First-principles data

At the LDA (VWN) level, face-centered cubic rhodium metal (+2% uniaxial strain along [110], other dimensions held) shows an electronic density of states near the Fermi level (within about 0.2 eV) of 1.376 states/eV per atom and a Fermi-surface average of vF of 5.869 10⁵ m/s.
At the DFT (PBEsol) level, CaLiGa3 (space group I-4m2, no. 119) (-3% uniaxial strain along [100]) shows an electronic density of states near the Fermi level (within about 0.2 eV) of 0.362 states/eV per atom, a strain energy of 3.781 meV/atom and a uniaxial normal stress (compression negative) of -1.939 GPa.
According to DFT (PBEsol), Pd8Te (space group I4/mmm, no. 139) has an electronic density of states near the Fermi level (within about 0.2 eV) of 1.045 states/eV per atom.
At the DFT (PBEsol) level, BaPdSb (space group P6_3/mmc, no. 194) shows an electronic density of states near the Fermi level (within about 0.2 eV) of 0.874 states/eV per atom.
According to TASK, Ti2MoGe6 (space group C222, no. 21) (+0.5% biaxial strain in the (001) plane) has an electronic density of states near the Fermi level (within about 0.2 eV) of 0.285 states/eV per atom.
According to DFT (LDA), cobalt digermanide (CoGe2) (space group I4/mmm, no. 139) has an electronic density of states near the Fermi level (within about 0.2 eV) of 0.564 states/eV per atom and a Fermi-surface average of vF of 5.037 10⁵ m/s.
According to DFT (PBEsol), Fe4Ni5 (space group I4/m, no. 87) (at 5 GPa) has an electronic density of states near the Fermi level (within about 0.2 eV) of 0.981 states/eV per atom, a spin polarization near the Fermi level of -53.52 % and a maximum site-projected spin moment of 2.532 μ_B.
At the hybrid DFT (HSE06) level, ScTiP2 (space group R-3m, no. 166) shows an electronic density of states near the Fermi level (within about 0.2 eV) of 0.405 states/eV per atom and a Fermi-surface average of vF of 5.768 10⁵ m/s.
At the DFT (PBEsol) level, FeIrCuZn (space group F-43m, no. 216) (remark: doubtful: the average over energy may be far from the value at the Fermi level itself, and can even change the other way) shows an electronic density of states near the Fermi level (within about 0.2 eV) of 0.747 states/eV per atom.
According to r2SCAN+D3(BJ), Ba4PdCuZn2 (space group P-6m2, no. 187) has an electronic density of states near the Fermi level (within about 0.2 eV) of 0.878 states/eV per atom, a Hill-averaged shear modulus GH of 5.72 GPa, an isotropic Young's modulus in the Voigt–Reuss–Hill (VRH) scheme of 15.46 GPa, a single-crystal elastic constant C11 of 34.67 GPa, a single-crystal elastic constant C12 of 19.69 GPa and a single-crystal elastic constant C13 of 9.06 GPa.
At the hybrid DFT (HSE06) level, ZrRh2Ga (space group Fm-3m, no. 225) shows an electronic density of states near the Fermi level (within about 0.2 eV) of 0.560 states/eV per atom and a Fermi-surface average of vF of 4.665 10⁵ m/s.
According to r2SCAN+D3(BJ), TiScBr6 (space group R-3, no. 148) (remark: doubtful: the run may have ended in a false, metastable or unconverged electronic or spin state) has an electronic density of states near the Fermi level (within about 0.2 eV) of 0.594 states/eV per atom.
At the r2SCAN+rVV10 level, KTi2F7 (space group Cmmm) shows an electronic density of states near the Fermi level (within about 0.2 eV) of 0.289 states/eV per atom, a spin polarization near the Fermi level of 100 % and a maximum site-projected spin moment of 0.802 μ_B.
At the GFN1-xTB (tight binding) level, WNb2S4Se2 (space group P3m1) (+3% biaxial strain in the (0001) plane) (remark: doubtful: it relaxed to a cell whose proportions differ from the given one's by over 8%) shows an electronic density of states near the Fermi level (within about 0.2 eV) of 1.075 states/eV per atom, a strain energy of 15.05 meV/atom and a ⟨σ∥⟩ (tension positive) of 4.226 GPa.
At the DFT (LDA) level, L12 VPt3 (at 6 GPa) shows an electronic density of states near the Fermi level (within about 0.2 eV) of 1.053 states/eV per atom, a Fermi-surface average of vF of 2.533 10⁵ m/s, a spin polarization near the Fermi level of 74.13 % and a maximum site-projected spin moment of 1.246 μ_B. As measured, VPt3 (phase not stated) at ambient pressure has an ordered moment of 1 μB (for V, 1.7 K, atomically ordered).
According to DFT (PBEsol), SrCuS2 (space group P4/mmm, no. 123) has an electronic density of states near the Fermi level (within about 0.2 eV) of 0.283 states/eV per atom and a Fermi-surface average of vF of 6.762 10⁵ m/s.
According to rev-vdW-DF2, Ti2SnSe6 (space group P-31m, no. 162) has an electronic density of states near the Fermi level (within about 0.2 eV) of 0.403 states/eV per atom.
According to DFT (r2SCAN), Hf3Co3Cu4 (space group P3m1, no. 156) has an electronic density of states near the Fermi level (within about 0.2 eV) of 0.742 states/eV per atom, a spin polarization near the Fermi level of -36.29 % and a maximum site-projected spin moment of 1.986 μ_B.
According to DFT (LDA), Pd2Pt6Zr (space group Imm2) has an electronic density of states near the Fermi level (within about 0.2 eV) of 0.908 states/eV per atom.
At the DFT (PBEsol) level, FeCo2Ga (space group Fm-3m) (+1.6% biaxial strain in the (001) plane, other dimensions held) shows an electronic density of states near the Fermi level (within about 0.2 eV) of 0.296 states/eV per atom, a Fermi-surface average of vF of 5.794 10⁵ m/s, a spin polarization near the Fermi level of 49.49 %, a maximum site-projected spin moment of 2.748 μ_B, a strain energy of 7.505 meV/atom and a ⟨σ∥⟩ (tension positive) of 6.890 GPa.
At the DFT (PBEsol) level, yttrium phosphide (YP) (space group Pm-3m, no. 221) shows an electronic density of states near the Fermi level (within about 0.2 eV) of 0.476 states/eV per atom.
At the r2SCAN+rVV10 level, NbGaO2 (space group R-3m, no. 166) shows an electronic density of states near the Fermi level (within about 0.2 eV) of 0.357 states/eV per atom and a Fermi-surface average of vF of 5.610 10⁵ m/s.
At the hybrid DFT (HSE06) level, Au2SnSb (space group P4/mmm, no. 123) (+1.6% uniaxial strain along [110]) shows an electronic density of states near the Fermi level (within about 0.2 eV) of 0.391 states/eV per atom and a Fermi-surface average of vF of 12.54 10⁵ m/s.
At the vdW-DF-cx level, potassium hexafluoroiridate(IV) (K2IrF6) (space group P-3m1, no. 164) shows an electronic density of states near the Fermi level (within about 0.2 eV) of 0.818 states/eV per atom, a spin polarization near the Fermi level of -96.27 % and a maximum site-projected spin moment of 0.653 μ_B.
According to hybrid DFT (HSE06), Ti3MoRu3Co (space group P4mm, no. 99) has an electronic density of states near the Fermi level (within about 0.2 eV) of 0.275 states/eV per atom, a spin polarization near the Fermi level of 9.33 % and a maximum site-projected spin moment of 1.930 μ_B.
According to DFT (PBEsol), Cd8GaSi (space group P1) (remark: doubtful) has an electronic density of states near the Fermi level (within about 0.2 eV) of 0.303 states/eV per atom.
At the MN12-L level, 1T-platinum diselenide (space group P-3m1, no. 164) (-1% uniaxial strain along [11-20]) shows an electronic density of states near the Fermi level (within about 0.2 eV) of 0.047 states/eV per atom.
At the DFT (r2SCAN) level, Ir2Ni2Ge3Si (space group Pm) shows an electronic density of states near the Fermi level (within about 0.2 eV) of 0.233 states/eV per atom.
At the DFT (LDA) level, W5Mo3 (space group P4/mmm, no. 123) (remark: doubtful) shows an electronic density of states near the Fermi level (within about 0.2 eV) of 0.467 states/eV per atom.
According to MS-B86bl, MgScAl6 (space group P4/mmm, no. 123) has an electronic density of states near the Fermi level (within about 0.2 eV) of 0.399 states/eV per atom.
According to vdW-DF2, RuNi2Cu2 (space group Imm2) has an electronic density of states near the Fermi level (within about 0.2 eV) of 1.126 states/eV per atom.
At the DFT (PBEsol) level, platinum(II) sulfide (PtS) (space group P6_3mc, no. 186) shows an electronic density of states near the Fermi level (within about 0.2 eV) of 0.675 states/eV per atom, a Fermi-surface average of vF of 4.358 10⁵ m/s and an energy relative to the P42/mmc phase of 432.0 meV/atom.